DFT results

r²SCAN with HSE06 band edges run on ordered Hf0.5Zr0.5O2 (Cmmm), La replacing Hf (remark: this method missed its lab check) finished: highest thermodynamically stable charge state = 1 e
DD-RSH-CAM run on argutite (GeO2), interstitial Cu atom (remark: a lower state may be missing; a further charge may be stable; this method missed its lab check) finished: highest thermodynamically stable charge state = 3 e, lowest stable charge state = 0.00 e